Simulation summary

Compound & Symmetry & System & Method & Remark & Hf-177 isotropic HFCC [MHz] & Dipolar ¹⁷⁷Hf hyperfine coupling constant T (A∥ = a$_{iso}$ + 2T) [MHz] \\
\hline
monoclinic HfO2 & P21/c & Ir on Hf's site, charge +2, spin 3/2, about C1 symmetry, nucleus: Hf with 7 O at 2.02 to 2.40 Å, 3.39 Å from the atom with the most spin & DD-PBE0 on HSE06 geometries & hardly checked against measurements for such a metal; the ground state is unsure; the isotropic part lacks core polarization & 5.31 & 0.64 \\